| Crystal | Symmetry | Case | Theory | Result |
|---|---|---|---|---|
| Ba<sub>6</sub>In<sub>2</sub>O (210) surface | Fm-3m | terminated by a half layer of Ba<sub>2</sub>In<sub>2</sub> over Ba | r2SCAN | displacement of surface indium atoms away from the middle of the slab -2.21 angstrom; displacement of surface barium atoms away from the middle of the slab -1.01 angstrom |
| chalcopyrite copper gallium telluride (110) surface | I-42d | terminated by CuGaTe<sub>2</sub> over CuGaTe<sub>2</sub> | r2SCAN+rVV10 | displacement of surface copper atoms away from the middle of the slab -0.59 angstrom; displacement of surface gallium atoms away from the middle of the slab -0.58 angstrom |
| ThCr2Si2-type SrCo2P2 | I4/mmm | (101) surface, ending in half a plane of Sr over Co | r2SCAN | displacement of surface strontium atoms away from the middle of the slab -0.22 angstrom |
| TiTe<sub>4</sub> (100) surface | P4/mcc | terminated by Te over Te and Ti | r2SCAN+rVV10 | displacement of surface tellurium atoms away from the middle of the slab -0.22 angstrom |
| Nd3NiGaS7 | P63 | (10-10) surface, ending in half a plane of Ni over 2 S | r2SCAN | displacement of surface nickel atoms away from the middle of the slab -0.60 angstrom |
| MnFeGe | P-3m1 | (10-11) surface, ending in half a plane of Mn over Fe | r2SCAN | displacement of surface manganese atoms away from the middle of the slab -0.63 angstrom |
| B11 TiAu | P4/nmm | (100) surface, ending in half a plane of TiAu over TiAu | r2SCAN | displacement of surface titanium atoms away from the middle of the slab -0.29 angstrom; displacement of surface gold atoms away from the middle of the slab -0.13 angstrom |
| rhombohedral gadolinium oxyfluoride (0001) surface | - | terminated by F over Gd | r2SCAN | displacement of surface fluorine atoms away from the middle of the slab -0.02 angstrom |
| Zr5Pb3Se | P63/mcm | (11-22) surface, ending in Pb over 2 Zr | r2SCAN | displacement of surface lead atoms away from the middle of the slab 0.01 angstrom |
| CaZnSn | P63mc | (10-10) surface, ending in half a plane of Ca over ZnSn | r2SCAN | displacement of surface calcium atoms away from the middle of the slab -0.24 angstrom |
| pyrite-type GeN2 | Pa-3 | (210) surface, ending in half a plane of N over half a plane of Ge, half a plane of N and N | r2SCAN | displacement of surface nitrogen atoms away from the middle of the slab -0.04 angstrom |
| Pb4Zr3TiO12 | I4mm | (100) surface, ending in half a plane of Pb4O4 over Zr3TiO8 | r2SCAN | displacement of surface lead atoms away from the middle of the slab -0.04 angstrom; displacement of surface oxygen atoms away from the middle of the slab -0.10 angstrom |
| B-vanadium pentoxide (100) surface | C2/c | terminated by O over V | r2SCAN | displacement of surface oxygen atoms away from the middle of the slab 0.38 angstrom |
| NdNi2In(001) slab | Pmma, no. 51 | outermost layer In, subsurface Nd | r2SCAN | displacement of surface indium atoms away from the middle of the slab -0.06 angstrom |
| Pr<sub>5</sub>Ni<sub>6</sub>In<sub>11</sub> (110) surface | Cmmm | terminated by a half layer of In over Pr and Ni | r2SCAN | displacement of surface indium atoms away from the middle of the slab 0.02 angstrom |
| SmPdP (0001) surface | P6<sub>3</sub>/mmc | terminated by a half layer of Sm over PdP | r2SCAN | displacement of surface samarium atoms away from the middle of the slab -0.38 angstrom |
| BaMoF<sub>6</sub> (01-1) surface | P-1 | terminated by F over F, F and BaMo | r2SCAN+U | displacement of surface fluorine atoms away from the middle of the slab -0.04 angstrom |
| Sc2Mo3Si4 | Pnma | (001) surface, ending in Sc2Mo2 over Si | r2SCAN | displacement of surface molybdenum atoms away from the middle of the slab -0.23 angstrom; displacement of surface scandium atoms away from the middle of the slab -0.07 angstrom |
| P2S7 | P21/c | (100) surface, ending in S over S, P, S, S and S | r2SCAN+rVV10 | displacement of surface sulfur atoms away from the middle of the slab 0.10 angstrom |
| CsDyCdTe<sub>3</sub> (010) surface | Cmcm | terminated by a half layer of Cs over 2 Te | r2SCAN+rVV10 | displacement of surface cesium atoms away from the middle of the slab -0.34 angstrom |
| Sc<sub>2</sub>V<sub>2</sub>O<sub>7</sub> (100) surface | P-1 | terminated by a half layer of O over O and V | r2SCAN+U | displacement of surface oxygen atoms away from the middle of the slab 0.09 angstrom |
| BaSr3Ti4O12 | P4/mmm | (101) surface, ending in half a plane of SrO over TiO2, SrO, TiO2 and BaO | r2SCAN | displacement of surface oxygen atoms away from the middle of the slab 0.02 angstrom; displacement of surface strontium atoms away from the middle of the slab -0.29 angstrom |
| YbPd<sub>2</sub>Si<sub>2</sub> (101) surface | I4/mmm | terminated by a half layer of Yb over Pd | r2SCAN | displacement of surface ytterbium atoms away from the middle of the slab -0.26 angstrom |
| Cr3Ga | Pm-3n | (100) surface, ending in half a plane of Cr over Cr2Ga | r2SCAN | displacement of surface chromium atoms away from the middle of the slab -0.04 angstrom |